Simulation summary

formula, case, method, remark, E_seg relative to the most stable site in bulk Cu (negative if bound) [eV]
F interstitial at the asymmetric Σ75 (3 4̄ 0)/(2 1̄1 10) grain boundary in fcc Cu (misorientation 52.2°), "site ranked 45 of 62 from the most stable by a learned potential, 1.04 solute atoms per nm²", RPBE, not checked against measurements; the solute changed the boundary's structure, -0.31